Computed values

Ni3IrTi4Si4 (Pm), neutral iridium on the nickel site (site 3 of 3), pure-element reservoirs, 24-atom supercell
functional: LDA
remark: doubtful: it includes the strain energy of another functional's geometry
E_f: -0.42 eV

ordered Si0.25Ge0.75 (P-6m2), neutral germanium monovacancy (site 3 of 3), 32-atom supercell, Si-rich conditions
functional: GGA-PBEsol
remark: doubtful
E_f: 2.24 eV

A15 Zr3Au (Pm-3n), neutral C interstitial, 32-atom cell, Zr-rich
functional: PET-OMat-S (machine-learned potential)
E_f: 1.20 eV

PtTiSe4 (P-3m1), neutral selenium monovacancy (next to 3 Pt), pure-element reservoirs, 24-atom supercell
functional: optB88-vdW
E_f: 1.98 eV

LiMg2Pt (Fm-3m), neutral Li vacancy, 32-atom cell, from the pure elements
functional: GGA-PBEsol
E_f: 0.51 eV

Pd2BaAs2 (P2/m), neutral barium monovacancy, pure-element reservoirs, 30-atom supercell
functional: GGA-PBEsol
E_f: 4.04 eV

TaNb2N3 (P-6m2), neutral N vacancy (next to 3 Nb and 3 Ta), 24-atom cell, from the pure elements
functional: GGA-PBE
E_f: 4.51 eV

MgZnO2 (C2/m), neutral Zn vacancy, 48-atom cell, from the pure elements
functional: LDA
remark: doubtful: it includes the strain energy of another functional's geometry
E_f: 5.49 eV